{"formula": "substitutional Ta on the Al site at the Σ5 (310)[001] symmetric tilt grain boundary in L1₂-ordered Al₃Sc", "case": "lowest-energy site, one solute atom per 1.06 nm²", "xc": "DFT (r2SCAN)", "shortest Ta-Al distance from the solute [Å]": 2.63, "shortest Ta-Sc distance from the solute [Å]": 3.09, "Bader charge of the Ta solute [e]": -1.65, "Voronoi volume of the Ta solute [Å³]": 16.5}
{"formula": "In₂O₃ (amorphous)", "case": "11 O atoms (those within 4 Å of the defect) at an O vacancy (charge +2; the missing O was bonded to 4 In; nearest metals In at 2.1 Å, In at 2.3 Å, In at 2.6 Å, In at 2.7 Å and In at 3.3 Å)", "xc": "DFT (r2SCAN)", "remark": "not checked against measurements; a learned potential made the glass; without the cell's charged background, about 0.2 eV higher per unit of positive charge", "mean initial-state O 1s binding-energy shift (relative to the same atoms without the defect) [eV]": 0.25}
{"formula": "F diffusion along the (10-12)[1-210] symmetric tilt grain boundary in hcp Ru", "xc": "RPBE", "remark": "the same calculation in r2SCAN missed its lab check", "segregation energy from its most stable site in bulk Ru (negative if bound) [eV]": -1.03}
{"formula": "substitutional F at the O site in a-InGaZnO with In:Ga:Zn = 3:1:2", "case": "4-fold O site, pre-defect distances 1.96/2.05 Å to Zn and 2.11/2.31 Å to In", "xc": "hybrid DFT (HSE06)", "remark": "a learned potential made the glass; not checked against measurements; one site in one model", "Fermi level, counted upwards from the conduction band minimum, at which the ion takes two electrons and parts into a neutral O vacancy and a distant ion (charge +1) [eV]": 0.97}
{"formula": "single Al adatom at a B-type step on Al(111) with Mg in every other edge site", "xc": "transition-state theory on r2SCAN+rVV10", "remark": "this method missed its lab check on barriers; the added element's arrangement is assumed", "rate per path of hopping along the step's foot (25 °C) [s⁻¹]": 2900, "rate per path of hopping along the step's foot (100 °C) [s⁻¹]": 200000, "rate per path of hopping along the step's foot (250 °C) [s⁻¹]": 2.5e+07, "rate per path of hopping along the step's foot (400 °C) [s⁻¹]": 3.6e+08}
{"formula": "a-Al₂O₃/a-SiO₂ stack", "case": "O atom (bonded to 3 Al at 1.78 to 1.92 Å; 2.7 Å from the defect's centre; 0.5 Å into the amorphous Al2O3 from the interface) at interstitial O (charge -2; 0.4 Å into the amorphous SiO2 from the interface) in a stack", "xc": "PBEsol ΔSCF on HSE06 geometries", "remark": "atoms' shifts narrowly missed their lab check; one small model of the interface; includes a wider rearrangement of the stack; atoms move off their sites; a lower structure may be missing", "core-level O 1s binding-energy shift (relative to the same atom without the defect) [eV]": -1.80, "initial-state part of the O 1s shift (relative to the same atom without the defect) [eV]": -1.57, "final-state (screening) part of the O 1s shift (relative to the same atom without the defect) [eV]": -0.23}
{"formula": "Ga vacancy near the Si₃N₄/Al₀.₂₅Ga₀.₇₅N interface, polar faces", "case": "d = 3.2 Å from interface 1 on the Al₀.₂₅Ga₀.₇₅N side, metal-polar Al₀.₂₅Ga₀.₇₅N (0001) contacting Si₃N₄, 4×N coordination", "xc": "DFT (r2SCAN)", "remark": "one site in one model; a metastable level in HSE06; the defect moves or rebonds away from this site; includes a wider rearrangement of the stack; a broken-symmetry spin state; the same calculation in HSE06 missed its lab check", "transition level above valence band of Al0.25Ga0.75N (+2/+1) [eV]": 0.41}
{"formula": "a bilayer of MoSiGeN4 (N-Si-N-Mo-N-Ge-N from the bottom) sliding from AbBcBbA BcCaCcB to AbBcBbA CaAbAaC stacking", "case": "sites lettered from the bottom, anions in capitals", "xc": "DFT (LDA)", "remark": "not checked against measurements", "peak interlayer shear stress (out of AbBcBbA CaAbAaC stacking) [MPa]": 576}
{"formula": "the reaction CHCHO* + O* → CHCO* + OH* on Ir(100)", "xc": "optB88-vdW//rev-vdW-DF2", "remark": "not checked against measurements", "reaction energy (each species adsorbed separately) [eV]": -0.20}
{"formula": "hydroxyl-terminated α-Al₂O₃(0001) (15.3 μ-OH/nm²)", "case": "band of the O-H stretch of weakly hydrogen-bonded OH bonded to two Al (one mode per cell) at the reacting site before the step O-MoCl4* + H2O → O-MoCl3(OH)* + HCl (earlier: MoCl5 binds at O-H and loses Cl as HCl), lateral cell size 1.4 nm²", "xc": "rev-vdW-DF2", "mean length of the stretching bonds [Å]": 0.974}
{"formula": "product complex of the vapor-phase ligand redistribution WH(O)₂Cl + SiH₄ → WH₂(O)₂ + SiH₃Cl", "case": "calculated as a singlet", "xc": "ωB97M-V//ωB97X-D3(BJ)", "remark": "not checked against measurements", "enthalpy at 298 K relative to the separated reactants [kJ/mol]": 29.1}
{"formula": "Co(0001) (clean surface)", "case": "Ta atom (bonded to 5 Cl, and to 3 Co of the surface) of intact adsorbed TaCl5, 1.19 nm⁻² coverage", "xc": "r2SCAN ΔSCF on r2SCAN+rVV10 geometries", "remark": "its lab check passed, but had no case like this; its calibration, in a metal, may not carry over; about the mean of a spin-split line; less sure for a transition metal in a compound", "core-level Ta 4f7/2 binding energy (from the Fermi level, calibrated to one measured line) [eV]": 24.01}
{"formula": "amorphous In-Ga-O with In:Ga = 1:1", "case": "In atom (bonded to 5 O; 2.58 Å from the defect) at interstitial H (charge +1; as a hydroxyl; nearest metals In at 2.4 Å, Ga at 2.4 Å, Ga at 2.5 Å, In at 2.6 Å and In at 3.8 Å)", "xc": "HSE06 on r2SCAN geometries", "remark": "such values missed their lab check, which had only other elements; a learned potential made the glass", "quadrupole coupling C_Q of ¹¹⁵In [MHz]": 190}
{"formula": "arsenic vacancy with an added nitrogen atom near the interface of Al₂O₃ deposited on cation-terminated In₀.₅Ga₀.₅As(001)", "case": "2.0 Å deep in In₀.₅Ga₀.₅As, from interface 1 at its cation-terminated top (001) face bordering Al₂O₃", "xc": "DFT (r2SCAN)", "remark": "one site in one model; includes a wider rearrangement of the stack; not checked against measurements", "passivation reaction energy (negative if exothermic) exchanging atoms with N2 molecules (Fermi level at mid-gap of In0.5Ga0.5As) [eV]": -0.35, "passivation reaction energy (negative if exothermic) from NH3, releasing 3/2 H2 (Fermi level at mid-gap of In0.5Ga0.5As) [eV]": 0.64}
{"formula": "Rh(acac)3* -> Rh(acac)2* + acac* on Rh(111), CO precoverage 3.8 per nm²", "case": "1.57 nm² cell, acac: acetylacetonate", "xc": "rev-vdW-DF2", "remark": "this method missed its lab check on clean surfaces' barriers; any barrier to entering the layer is left out; DFT didn't follow the whole path", "energy of the transition state relative to the gas-phase reactant [eV]": -1.74}
{"formula": "short-circuited Ru(0001)/Hf₀.₅Zr₀.₅O₂(111)/Ru(0001) capacitor with a polar Pca2_1 film", "case": "film of 6 cation layers, cation-ordered alloy, lattice-matched hcp Ru, sharp interfaces and one domain, cubic fluorite as the P = 0 reference, first metal plane of the top electrode made of Pt, P down, away from the top interface", "xc": "TASK on r2SCAN+rVV10 geometries", "remark": "not checked against measurements", "out-of-plane electric field in the film (negative if it opposes the polarization) [MV/cm]": -2.3}
{"formula": "amorphous In-Zn-O with In:Zn = 5:1", "case": "In atom (bonded to 6 O at 2.15 to 2.33 Å), melt-quench model no. 6, without defects", "xc": "LAK on r2SCAN geometries", "remark": "such values missed their lab check, which had only other elements; a learned potential made the glass", "quadrupole coupling C_Q of ¹¹⁵In [MHz]": 90}
{"formula": "Ta2AlC", "sg": "P63/mmc", "case": "Mo migration by the vacancy mechanism, on Al's site, paired with a vacancy of Al", "xc": "RPBE on r2SCAN geometries", "remark": "the same calculation in r2SCAN missed its lab check; diffusion in real samples may be far faster", "activation energy of diffusion with equilibrium vacancies (against bulk Al) [eV]": 4.02}
{"formula": "elementary step N₂O* → N₂* + O* on CO-covered Mo(110) with 10.7 preadsorbed CO per nm²", "case": "simulation cell of 1.12 nm² in the surface plane", "xc": "RPBE//rev-vdW-DF2", "remark": "the layer rearranges into a higher form than its reference, and a lower one may exist; any barrier to entering the layer is left out", "energy of the transition state relative to the gas-phase reactant [eV]": 0.59}
{"formula": "4H-SiC(000-1), with one H on each top C atom, after adsorbing 6.1 O per nm²", "case": "0.98 nm² cell", "xc": "r2SCAN+rVV10", "remark": "a rebuilt layer, which a real surface needn't reach; on the hexagonally stacked one of this polytype's two terraces; this coverage is unstable against its neighbours, or a lower structure was missed", "mean Bader charge before the modification (lifted surface C bonded to 1 O of the added atoms) [e]": -2.19, "mean Bader charge after the modification (lifted surface C bonded to 1 O of the added atoms) [e]": 0.54}
{"formula": "tetragonal strontium titanium trioxide", "case": "(v_O + Mg_Ti) complex, charge +1, spin 1/2, on the O site with 4 Sr and 2 Ti at a mean 2.49 Å, about C1 symmetry, nucleus: Mg with 5 O at 1.94 to 2.01 Å, part of the defect, 4.21 Å from the atom with the most spin", "xc": "PBEsol on HSE06 geometries", "remark": "this charge is never the stable one; some of the distortion may be the host's own", "quadrupole coupling eQVzz/h of ²⁵Mg [MHz]": 9.20, "net spin on the atom (in its Voronoi cell) [electrons]": 0.000}
{"formula": "otherwise clean GaN(10-10)", "case": "reaction GeH4(g) + NH2* → NH(GeH3)* + H2(g) (exchange with a surface group; the two bonds swap partners) at a surface Ga atom, a neighbouring N bears H, 1.32 nm² cell", "xc": "HSE06-D3(BJ)//r2SCAN+rVV10", "remark": "not checked against measurements", "adsorption energy before reaction (negative if bound) [eV]": -0.61, "reaction energy (from the separated reactants to the separated products) [eV]": -0.27, "reaction energy (from the separated reactants to the adsorbed products, before desorption) [eV]": -0.46, "desorption energy of the gaseous product [eV]": 0.19}
{"formula": "InAl₃As₄ (indium aluminum arsenide)", "sg": "#215", "case": "Cr_In, alloy with ordered site occupancies", "xc": "DFT (r2SCAN)", "local moment on the Cr atom (charge -1, in its PAW sphere) [μB]": 3.30, "local moment on the Cr atom (charge -2, in its PAW sphere) [μB]": 3.58}
{"formula": "amorphous SiO₂ with 4.1 OH/nm²", "case": "band of the Si-O stretch of OH bonded to Si (the lower in wavenumber of 2 such; one mode per cell) at the reacting site before the step O-H* + O-Hf(NEtMe)3* → (O)2Hf(NEtMe)2* + HNEtMe (earlier: Hf(NEtMe)4 binds at O-H and loses NEtMe as HNEtMe), lateral cell size 1.5 nm²", "xc": "DFT-PBEsol", "remark": "not checked against measurements; one small patch, and a learned potential made the glass; less sure, as it couples to atoms that were held", "infrared intensity (per cell, field normal to the surface) [km/mol]": 6.8}
{"formula": "cubic yttrium sesquioxide", "sg": "#206", "case": "vanadium substitutional on Y, Y site in a shell of 6 O, mean radius 2.28 Å, charge states +3 and +2 with net moments of 1 μB and 0 μB respectively", "xc": "DD-r2SCAN", "mass-weighted displacement ΔQ between the charge states (+3/+2) [amu^½ Å]": 3.17, "largest displacement of an atom between the charge states (+3/+2) [Å]": 0.22}
{"formula": "amorphous Ga-Zn-O with Ga:Zn = 5:1", "case": "O atom (neighbours Ga at 1.81 Å (which has 4 O), Ga at 1.96 Å (5 O), Ga at 2.00 Å (5 O)), melt-quench model no. 6, without defects", "xc": "DFT (r2SCAN)", "remark": "not checked against measurements; a learned potential made the glass", "initial-state O 1s binding-energy shift (relative to its element's mean in the defect-free film) [eV]": 0.01}
{"formula": "amorphous In-Ga-Zn oxide (In:Ga:Zn = 1:4:1)", "case": "O atom (bonded to 1 In, 1 Ga and 1 Zn; 2.81 Å from the defect) at interstitial H (charge +1; as a hydroxyl; nearest metals Ga at 2.4 Å, Ga at 2.6 Å, In at 2.6 Å, Zn at 2.8 Å and In at 3.3 Å)", "xc": "HSE06 on r2SCAN geometries", "remark": "such values missed their lab check; a learned potential made the glass; includes a lasting rearrangement of the glass", "quadrupole coupling C_Q of ¹⁷O [MHz]": 4.69}
{"formula": "vapor-phase ligand metathesis of SiHCl₃ with In(CH₃)₃ giving SiHCl₂CH₃ and In(CH₃)₂Cl", "xc": "CCSD(T)//ωB97X-D3(BJ)", "remark": "not checked against measurements; its basis overbinds saddles with such heavy atoms, so the barrier is probably too low", "activation enthalpy at 298 K (from separated reactants, singlet path) [kJ/mol]": 73.2}
{"formula": "HfO2", "sg": "Pca21", "case": "C on O's site next to F on O's site, charge 0, spin 1/2, on the O site with 3 Hf at a mean 2.10 Å and the O site with 4 Hf at a mean 2.18 Å, about C1 symmetry, nucleus: C with 4 Hf at 2.14 to 2.23 Å, part of the defect and with the most spin", "xc": "r2SCAN on HSE06 geometries", "remark": "this charge is never the stable one; the electron may be partly the host's own", "net spin on the atom (in its Voronoi cell) [electrons]": 0.670}
{"formula": "aluminium nitride", "case": "(Mg_Al + Be_Al) complex, lowest-energy structure taken separately for each charge", "xc": "hybrid DFT (HSE06)", "remark": "its two charges lie on unlike sites or axes; not checked against measurements", "transition level above the valence band top at a hydrostatic volume change of -1.5% (0/-1) [eV]": 0.684, "transition level above the valence band top at a hydrostatic volume change of +1.5% (0/-1) [eV]": 0.801, "transition level above the valence band top at -2% biaxial strain in the (001) plane (0/-1) [eV]": 0.977, "transition level above the valence band top at +2% biaxial strain in the (001) plane (0/-1) [eV]": 0.516, "transition level above the valence band top at -1% strain under uniaxial stress along [100] in the most favourable orientation (0/-1) [eV]": 0.807, "transition level above the valence band top at +1% strain under uniaxial stress along [100] in the most favourable orientation (0/-1) [eV]": 0.714}
{"formula": "iridium monosilicide", "sg": "#62", "case": "Re impurity, chemical potentials bounded by the elemental phases or spontaneous vacancy formation, competing compounds not considered", "xc": "optB86b-vdW on r2SCAN geometries", "remark": "not checked against measurements", "equilibrium activation energy of diffusion as an interstitial, from its most stable site (Ir-rich) [eV]": 3.56, "equilibrium activation energy of diffusion as an interstitial, from its most stable site (Si-rich) [eV]": 4.85}
{"formula": "CH3CH2CH adsorbed on Al/Cu-terminated θ-CuAl2(101)", "xc": "rev-vdW-DF2", "net Bader charge on the adsorbate [e]": -1.16, "work function change on adsorption (one adsorbate per 1.41 nm²) [eV]": -0.21, "highest harmonic wavenumber of the adsorbate [cm-1]": 3004}